Formula & Symmetry & System & Functional & Remark & Result \\
\hline
α-cristobalite SiO2(101) with 4.9 single silanols per nm² & - & band of the rock of CH3 bonded to N (mixed with the antisymmetric deformation of CH3 bonded to N; the highest in wavenumber of 3 such; 3 modes per cell) at the reacting site after the step B-O-H* + Hf(NMe2)4 → B-O-Hf(NMe2)3* + HNMe2 (earlier: BCl3 binds at O-H and loses Cl as HCl, then H2O replaces the grafted group's Cl with OH, releasing HCl (twice)), 1.6 nm² cell & r²SCAN+rVV10 & not checked against measurements; the product may have lower forms & infrared intensity I$_⊥$ (per cell, field perpendicular to the surface plane) 26 km/mol \\
a-Ga$_2$O$_3$ & - & O atom (bonded to 3 Ga; 2.88 Å from the defect) at an O vacancy (charge 0; the missing O was bonded to 3 Ga; nearest metals Ga at 1.7 Å, Ga at 1.7 Å, Ga at 2.1 Å, Ga at 3.1 Å and Ga at 3.2 Å) & LAK on r²SCAN geometries & such values missed their lab check; a learned potential made the glass; the sign means little, as η is near 1 & electric quadrupole coupling constant C_Q of the O-17 nucleus 3.56 MHz \\
a-InZnO (In:Zn = 5:1) & - & In atom (with a share of the trapped electrons; neighbours O at 2.04, 2.13, 2.16 and 2.38 Å; nearest metal In at 2.83 Å; 2.45 Å from the defect) at interstitial H (charge -1; as a hydroxyl; nearest metals In at 2.4 Å, Zn at 2.5 Å, In at 2.7 Å, In at 2.9 Å and In at 2.9 Å) & HSE06 on r²SCAN geometries & such values missed their lab check, which had only other elements; a learned potential made the glass; it may ionize in a larger cell; metals trap two of the electrons, and in HSE06 such forms are almost never as stable as charge +1; the sign means little, as η is near 1 & C_Q(¹¹⁵In) 198 MHz; quadrupolar asymmetry parameter η$_Q$ 0.89 \\
the reaction CHCHCCHCHCHC* → CCHCHCHC* + C2H2* on Pt(111) & - & - & optB88-vdW//rev-vdW-DF2 & not checked against measurements & reaction energy with each species adsorbed separately -0.13 eV \\
isolated Hf adatom on Ta(100) & - & - & RPBE & the same calculation in r2SCAN+rVV10 missed its lab check on metal adatoms & E$_b$ of the adatom relative to the free atom (negative = bound) -5.146 eV \\
otherwise passivated Si(001)-(2×1):Cl surface & - & reaction I* + H* → HI(g) (recombinative desorption) at the two atoms of one dimer (Si-I and Si-H), 2.36 nm² supercell & HSE06-D3(BJ)//r²SCAN+rVV10 with a ωB97M-V cluster correction & not checked against measurements & energy of the separated products relative to the initial state 3.19 eV; ΔE to the adsorbed products (before desorption) 2.37 eV; volatile by-product desorption energy 0.83 eV \\
amorphous In-Ga oxide (In:Ga = 1:5) & - & O atom (bonded to 1 In and 2 Ga; 2.44 Å from the defect) at interstitial H (charge -1; as H on metal; nearest metals Ga at 1.7 Å, Ga at 1.8 Å, Ga at 2.7 Å, Ga at 3.2 Å and Ga at 3.2 Å) & r²SCAN & not checked against measurements; a learned potential made the glass; usually not the lowest form at this charge; without the cell's charged background, about 0.2 eV higher per unit of positive charge; with the core hole its sign may differ & O 1s binding energy shift without final-state effects, relative to the O average in the defect-free film -0.21 eV; initial-state O 1s core-level binding energy shift relative to the same atom in the defect-free structure -0.53 eV \\
CH$_3$CH(CH$_3$)NCCH$_3$ adsorbed on Al/Cu-terminated η2-CuAl(001) (axes b < c < a) & - & - & RPBE//rev-vdW-DF2 & the same calculation in rev-vdW-DF2 missed its lab check & E$_f$ [CH$_4$(g)/NH$_3$(g)/H$_2$(g) reference] 4.82 eV \\
monoclinic zirconium(IV) oxide & P2$_1$/c, no. 14 & Tc substitutional on Zr, total magnetic moment 2 μB for q = -3 and 1 μB for q = -4, metastable configuration at q = -3 & HISS + one-dimensional multiphonon theory with HSE06 coupling & one charge is never the lowest (negative U); the carrier changes its orbital on the way; one vibration describes it poorly; from an extrapolated curve; the repulsion is overstated; such values missed their lab check badly, and real capture can be far faster & electron capture cross section by direct multiphonon emission at 300 K for the defect in charge state -3 1.4e-24 cm² \\
a-InGaO (In:Ga = 2:1) & - & O atom (bonded to 1 In and 2 Ga; 3.01 Å from the defect) at an O vacancy holding one H (charge -1; as H on metal; the missing O was bonded to 3 In and 1 Ga; nearest metals In at 1.9 Å, Ga at 2.1 Å, In at 2.1 Å, In at 2.6 Å and In at 3.3 Å) & r²SCAN & such values missed their lab check; a learned potential made the glass; the structure isn't a minimum in HSE06; it may ionize in a larger cell; metals trap two of the electrons, and in HSE06 such forms are almost never as stable as charge +1 & electric quadrupole coupling constant C_Q of the O-17 nucleus 6.25 MHz; quadrupolar asymmetry parameter η$_Q$ 0.53 \\
V_S–2H complex near the a-Al$_2$O$_3$/monolayer MoS$_2$ interface & - & 1.5 Å inside the MoS$_2$ monolayer, measured from interface 1 & r²SCAN+rVV10 & one site in one model; a broken-symmetry spin state; not checked against measurements & binding energy of 2 H relative to free atoms (positive = bound), in charge state -1 before and after 5.38 eV; binding energy (positive if bound) relative to 2 free H atoms (Fermi level at the CBM of monolayer MoS2) 5.53 eV \\
ZrSi2 & Cmcm & Mg on Si's site, the lowest of the inequivalent sites & RPBE on r²SCAN geometries & not checked against measurements & dissolution energy of Mg with elemental bulk Mg and Si as reference states 0.61 eV \\
pristine Ru(0001) & - & C atom (in C7H9Ru; bonded to 3 H and C) of the adsorbed product of the step Ru(EtCp)2 → Ru(EtCp)* + EtCp*, θ = 0.99 nm⁻² & r²SCAN ΔSCF on r²SCAN+rVV10 geometries & not checked against measurements; the product may have lower forms & core-level C 1s binding-energy shift (relative to C bonded to 3 H and C in gaseous Ru(EtCp)2, after adding the adsorbate-free surface's work function) -0.41 eV; initial-state part of the C 1s shift (relative to C bonded to 3 H and C in gaseous Ru(EtCp)2, after adding the adsorbate-free surface's work function) 1.40 eV; final-state (screening) part of the C 1s shift (relative to C bonded to 3 H and C in gaseous Ru(EtCp)2, after adding the adsorbate-free surface's work function) -1.81 eV \\
anatase TiO2 with 1 La for Ti and 1 P for Ti in 16 formula units & - & lowest arrangement found, stress-free & r²SCAN+rVV10 & this method missed its lab check; the rutile cell is partly reconstructed; the rutile cell can't hold a distortion that may lower it; these methods wrongly put other TiO2 phases below rutile & total energy referenced to the rutile polymorph -6.2 meV per formula unit \\
single Ir adatom on uncoated InP(110) & - & - & rev-vdW-DF2 & the same calculation in r2SCAN+rVV10 missed its lab check on barriers; the adatom is metastable, as it's lower once it enters or rearranges the surface; it may sink or react before it hops; it lies within the top layers, so is no ordinary adatom; probably depends on the cell's size & minimum activation energy for surface diffusion by hopping 0.957 eV \\
C diffusion in bulk fcc Cu & - & - & RPBE & the same calculation in r2SCAN missed its lab check & ΔE$_{sub}$ of C relative to the most stable C state there 0.93 eV; energy of the C interstitial relative to the lowest-energy C configuration there 0.00 eV \\
antiparallel stack of one upper MgCl$_2$ layer and one lower GaS layer with the AbbA AcB stacking pattern & - & sites labeled bottom to top, uppercase for anions and lowercase for cations, strained to the same lattice parameter & r²SCAN+rVV10 & not checked against measurements & energy difference from the AbbA BaC stacking order 51.64 meV per unit cell; interlayer gap Δz between the interfacial atomic planes 3.757 angstrom; electrostatic potential offset between vacuum plateaus (top minus bottom) 32.1 mV \\
pristine Ir(111) & - & ordered monolayer of the alcohol C4H10O (R-OH → RO* + ½ H2, R = butyl) & optB88-vdW on rev-vdW-DF2 geometries & not checked against measurements; a thicker slab probably binds a little more strongly; a small difference, which magnifies errors & ΔE per added molecule (3.93 → 4.49 molecules/nm², ΔE < 0 favorable) -0.3 eV; ΔE per added molecule (4.49 → 5.24 molecules/nm², ΔE < 0 favorable) -0.6 eV \\
hydrogenated amorphous silicon carbide (SiC:H) with 42% H (modelled as Si40C44H60) & - & reaction Si-Si + CH3OH → Si-OCH3 + H-Si of one molecule with one Si-Si bond, at one 2.38 Å bond picked as typical, with the attacked Si bonded to 3 C and 1 Si, and the leaving Si to 3 C and 1 Si at angles of 97°, 109° and 115° to the bond & r²SCAN on r²SCAN+rVV10 geometries & the same calculation in r2SCAN+rVV10 missed its lab check on reaction energies; the glass is a bond-switching model; other bonds change too & energy of reaction from the separated gas molecule and glass, negative when energetically favored 1.17 eV \\
wurtzite gallium mononitride & - & interstitial H neighboring a Mn substitutional on Ga, charge +1, spin 2, about Cs symmetry, nucleus: N with 4 Ga at 1.98 to 2.02 Å and 1 Mn at 2.43 Å, 2.43 Å from the atom with the most spin & HSE06 & - & ¹⁴N isotropic hyperfine coupling constant 6.50 MHz; dipolar hyperfine coupling T of ¹⁴N (A∥ = A$_{iso}$ + 2T) 0.89 MHz; ¹⁴N NQCC 0.37 MHz; electric field gradient asymmetry parameter 0.05; Voronoi spin population of the atom 0.067 electrons; PAW-sphere s spin population of the atom 0.009 electrons \\
amorphous 2:1:3 indium-gallium-zinc oxide & - & Zn atom (bonded to 4 O; 3.22 Å from the defect) at an O vacancy holding one H (charge -1; as H on metal; the missing O was bonded to 1 In, 1 Ga and 1 Zn; nearest metals Zn at 1.7 Å, Ga at 1.7 Å, In at 2.3 Å, In at 2.8 Å and Zn at 3.2 Å) & r²SCAN & such values missed their lab check; a learned potential made the glass; it may ionize in a larger cell; metals trap two of the electrons, and in HSE06 such forms are almost never as stable as charge +1 & ⁶⁷Zn quadrupole coupling C_Q (eQV_zz/h) -10.0 MHz; quadrupolar asymmetry parameter η$_Q$ 0.49 \\
α-quartz germanium(IV) oxide & P3$_1$21, no. 152 & Hf substitutional on Ge neighboring a Hf substitutional on Ge, charge +1, spin 1/2, about C1 symmetry, nucleus: Ge with 4 O at 1.73 to 1.74 Å, 3.36 Å from the atom with the most spin & r²SCAN on HSE06 geometries & a lower, rearranged state exists; the isotropic part lacks core polarization & a$_{iso}$(⁷³Ge) 0.93 MHz; anisotropic ⁷³Ge hyperfine coupling constant b (A∥ = a + 2b) -0.07 MHz \\
monoclinic HfO2 & P21/c & Si on Hf's site next to W on Hf's site, charge +1, spin 1/2, about C1 symmetry, nucleus: O with 1 W at 2.00 Å and 2 Hf at 2.07 to 2.15 Å, 2.0 Å from the atom with the most spin & DD-PBE0 on HSE06 geometries & - & ¹⁷O isotropic hyperfine coupling constant 1.40 MHz; axial component of the ¹⁷O hyperfine tensor, (A∥ − A$_{iso}$)/2 -5.56 MHz; ¹⁷O quadrupole coupling constant -3.07 MHz; Voronoi spin population of the atom 0.042 electrons \\
bare Ge(100), with buckled dimers (p(2×2)) & - & band of the antisymmetric C-H stretch of CH3 bonded to N (the higher in wavenumber of 2 such; 6 modes per cell) at the reacting site after the step Hf(NEtMe)4 → Hf(NEtMe)3* + NEtMe*, 1.3 nm² cell & rev-vdW-DF2 & the product may have lower forms & mean length of the bonds involved in the stretch 1.103 angstrom \\